DFT results

Cr2Si2Te5S, two-dimensional (2D) nanosheet by DFT-PBE (remark: doubtful: the cell and its end members may not have kept one structure) => mixing energy relative to isostructural CrSiTe3 and CrSiS3 sheets 14.40 meV/atom